Computed values

crystal, symmetry, case, theory, mean atomic volume [Å³/atom]
SnGaBr5, "Immm, no. 71", -, GGA-PBEsol, 32.7
C22H24Te4, "P-1, no. 2", -, r²SCAN+rVV10, 11.3
Ti4RuNiAl6, Imm2, -, HSE, 14.9
LaPdZn, Pnma, -2% uniaxial strain along [001], HSE12s, 22.0